{"compound": "KNaN2Cl", "space_group": "C2/m", "method": "LDA", "theoretical Eg [eV]": 0.00}
{"compound": "ordered Ga0.25Al0.75As0.5Sb0.5", "space_group": "P3m1", "system": "+3.38% shear strain between [0001] and [11-20]", "method": "r²SCAN", "E_strained − E_unstrained [meV/atom]": 2.742, "shear stress τ [GPa]": 0.996}
{"compound": "ordered PbHf0.5Ti0.5O3", "space_group": "Cm", "method": "MACE-MPA-0 (machine-learned potential)", "ΔEf [eV atom⁻¹]": -2.51}
{"compound": "CaAl2SiGeO8", "space_group": "P3", "method": "PBEsol", "compression modulus [GPa]": 98}
{"compound": "TaRhPtMn", "space_group": "I-4m2", "method": "PBEsol", "net magnetic moment μ [μ_B/atom]": 0.00}
{"compound": "CaPtWO6", "space_group": "P312", "method": "r²SCAN", "direction-averaged hole mass mh (harmonic mean) [mₑ]": 2.030}
{"compound": "In2PbGeTe2", "space_group": "Cm", "method": "PBEsol", "remark": "doubtful: it includes the strain energy of another functional's geometry", "E_mix (ref. InGeTe and InPbTe, both R-3m) [meV/atom]": 5.257}
{"compound": "Sc2HfZn", "space_group": "P4/mmm", "method": "rev-vdW-DF2", "lowest zone-center optical phonon frequency (negative if imaginary) [1/cm]": 106.7}
{"compound": "ordered WGe0.5Si1.5", "space_group": "C2", "method": "MACE-MPA-0 (machine-learned potential)", "remark": "without LO-TO splitting", "highest optical phonon frequency at Γ [1/cm]": 354}
{"compound": "Y4SnN2S", "space_group": "P-6m2", "method": "PET-MAD-S 1.6 (machine-learned potential)", "lowest zone-center optical phonon frequency (negative if imaginary) [1/cm]": 58.29}
{"compound": "KNaTeBr4Cl2", "space_group": "C2", "method": "AM05", "theoretical minimum direct band gap [eV]": 2.800}
{"compound": "ordered Ge0.25Si0.75", "space_group": "R-3", "system": "+0.5% uniaxial strain along [0001]", "method": "r²SCAN", "theoretical Eg [eV]": 0.00}